Calculated properties

[r²SCAN+rVV10] Cmcm YSi(010) on C2/c Bi2Se3O10(110) (remark: this method failed a lab check: work of separation): ideal work of separation (W_sep) = 2.18 J m⁻²